Simulation summary

formula & symmetry & system & functional & remark & result \\
\hline
tetragonal Hf$_{2}$CrIr intermetallic & P4/mmm & - & MACE-MPA-0 (machine-learned potential) & - & VRH shear modulus G 66.01 GPa; Hill-averaged Young's modulus 173.2 GPa; c$_{11}$ 245.0 GPa; c$_{12}$ 125.4 GPa; c$_{13}$ 103.8 GPa; c$_{33}$ 230.9 GPa \\
hexagonal ytterbium gold antimonide YbAuSb(10-10) & P6$_{3}$mc & 16.1 Å film & r2SCAN & - & workfunction 4.2 eV \\
monoclinic Fe$_{2}$Ir intermetallic & C2/m & (001) slab, 11.7 Å film & PBEsol & - & electronic density of states near the Fermi level (within about 0.2 eV) 1.254 states/eV per atom; spin polarization near the Fermi level 5.51 %; highest spin magnetic moment among all atomic sites 2.509 μ_B \\
Fe$_{2}$Pd$_{3}$Ni intermetallic & - & (100)-cut slab, about 12 Å thick ({112} on the underlying tetragonal axes), with Co for the outermost Fe & PBEsol & - & electronic density of states near the Fermi level (within about 0.2 eV) 1.208 states/eV per atom; spin polarization near the Fermi level -73.14 %; highest spin magnetic moment among all atomic sites 3.102 μ_B \\
orthorhombic strontium nickel phosphide SrNi$_{4}$P$_{2}$(110) & Cmmm & 14.9 Å film & PBEsol & - & workfunction 4.4 eV \\
tetragonal gold germanide Au$_{8}$Ge & I4/mmm & - & EV93 & doubtful & electronic density of states near the Fermi level (within about 0.2 eV) 0.301 states/eV per atom \\
tetragonal W$_{3}$Mo$_{5}$ intermetallic & P4mm & Nb at the Mo position ($\mathrm{Nb_{Mo}}$) (site 2 of 4), 1 in 20 & PBEsol & - & electronic density of states near the Fermi level (within about 0.4 eV) 0.580 states/eV per atom \\
monoclinic Fe$_{4}$ZnGa intermetallic & C2/m & - & HSE06 & - & net magnetic moment μ 1.7 μB per atom \\
V3C2 & P4/mbm & - & r2SCAN & - & c$_{33}$ 526.1 GPa; c$_{44}$ 174.5 GPa; Poisson's ratio ν$_{H}$ in the Hill approximation 0.248; longitudinal wave velocity of the polycrystalline aggregate 9.241 km/s; polycrystalline transverse sound velocity 5.349 km/s; Debye temperature (elastic) 842.9 K \\
Ta3W & R-3m & neutral W vacancy, 32-atom cell & HSE06 & - & electronic density of states near the Fermi level (within about 0.4 eV) 0.846 states/eV per atom \\
monoclinic V$_{6}$Mo intermetallic & C2/m & (100) slab, 17.8 Å film & HSE06 & - & electronic density of states near the Fermi level (within about 0.2 eV) 0.959 states/eV per atom \\
monoclinic Ta$_{2}$Re$_{2}$W$_{3}$ intermetallic & Cm & - & HSE06 & - & electronic density of states near the Fermi level (within about 0.4 eV) 0.361 states/eV per atom; formation energy referenced to the C2/m phases of Ta$_{2}$W$_{5}$ and Ta$_{2}$Re$_{5}$ -71.86 meV per atom \\